According to DFT-r2SCAN, Ti6GaN (R-3) has a shortest Ti–N distance of 2.06 Å and a shortest Ti–Ga distance of 2.81 Å.

According to DFT-r2SCAN, hexagonal intermetallic ScZr5Ga3 (P6_3/mcm, No. 193) has a shortest Zr–Ga distance of 2.79 Å, a distance between nearest scandium atoms of 2.93 Å and a distance between nearest zirconium atoms of 2.93 Å.

At the DFT-r2SCAN level, MnAgAu2 (P4/mmm) shows a shortest Mn–Au distance of 2.75 Å and a shortest Ag–Au distance of 2.87 Å.

At the r²SCAN+U level, BaCuRuO5 (C2/c) shows a shortest Cu–O distance of 1.87 Å, a shortest Ru–O distance of 1.90 Å and a shortest Ba–O distance of 2.63 Å.